hybrid DFT (HSE06) run on C interstitial near the interface of SiO2 on the (0001) and (000-1) faces of 4H-SiC, model 3, 3.6 Å into the 4H-SiC from interface 2, the C face, (000-1), of 4H-SiC against SiO2, bonded to 1 C + 3 Si at charge +2, bonded to 1 C + 3 Si at charge -2 (remark: one site in one model; this method missed its lab check) finished: vertical transition level for charge +2 to +1 above the VBM of 4H-SiC = 1.42 eV, energy gained by relaxing the defect in charge state +1 from the geometry of charge state +2 = 0.60 eV, vertical transition level for charge +1 to +2 above the VBM of 4H-SiC = 0.15 eV, energy gained by relaxing the defect in charge state +2 from the geometry of charge state +1 = 0.67 eV, configuration-coordinate difference ΔQ between the +2 and +1 charge states = 1.4 amu^½ Å